{"formula": "NaZrO(PO4)", "sg": "C2/c, No. 15", "xc": "r2SCAN+rVV10", "formation enthalpy [eV per atom]": -2.97}
{"formula": "ZrIr2Be2", "sg": "I4/mmm, No. 139", "xc": "DFT (r2SCAN)", "formation enthalpy [eV per atom]": -0.72}
{"formula": "UFeSi", "sg": "Pnma", "xc": "DFT (r2SCAN)", "formation enthalpy [eV per atom]": -0.36}
{"formula": "CuCr2Se2SCl", "sg": "P41, No. 76", "xc": "DFT (r2SCAN)", "formation enthalpy [eV per atom]": -0.89}
{"formula": "AmCmO3", "sg": "P3m1, No. 156", "xc": "DFT (r2SCAN)", "formation enthalpy [eV per atom]": -3.34}
{"formula": "ZrBeC", "sg": "P-6m2, No. 187", "xc": "DFT (r2SCAN)", "formation enthalpy [eV per atom]": -0.67}
{"formula": "Zr2CdZn", "sg": "Fm-3m", "xc": "DFT (r2SCAN)", "formation enthalpy [eV per atom]": -0.18}
{"formula": "LiCoF4", "sg": "I41md, No. 109", "xc": "DFT (r2SCAN)", "formation enthalpy [eV per atom]": -2.51}
{"formula": "LiSrBi", "sg": "P63/mmc", "xc": "hybrid DFT (HSE06)", "formation enthalpy [eV per atom]": -0.96}
{"formula": "Li2FeO3", "sg": "C2/m", "xc": "r2SCAN+U", "formation enthalpy [eV per atom]": -1.82}
{"formula": "AcCl2F", "sg": "P63/mmc, No. 194", "xc": "optB86b-vdW", "formation enthalpy [eV per atom]": -3.26}
{"formula": "Au2TiGa", "sg": "Fm-3m, No. 225", "xc": "DFT-PBE", "formation enthalpy [eV per atom]": -0.32}